Simulation summary

DD-r2SCANH predicts that YScO4 (Cm) (+1% biaxial strain in the (001) plane, other dimensions held) has a theoretical smallest direct gap of 6.268 eV.
GGA-PBEsol gives In2Ga5N5Sb2 (R3m) an E_f of -0.1 eV atom⁻¹.